First-principles data

| formula | space group | case | theory | remark | result |
|---|---|---|---|---|---|
| GeMg4N8Si2Sn | No. 1 | +1% [001] uniaxial strain | PBEsol | - | calculated direct band gap 2.817 eV |
| AlFe2Mo | No. 225 | - | revPBE | - | magnetic moment 0.2 μB per atom |
| PdAg3Au2Sn2 | Pm | +1% biaxial strain in the (010) plane, other dimensions held | PBE | - | density of states within about 0.2 eV of the Fermi energy 0.310 states/eV per atom; strain energy per atom 2.179 meV atom⁻¹; ⟨σ_∥⟩ (tension positive) 1.839 GPa |
| ClHOTi | No. 25 | +0.8% biaxial strain parallel to (001) | LDA | doubtful | strain energy per atom 1.158 meV atom⁻¹; ⟨σ_∥⟩ (tension positive) 2.005 GPa |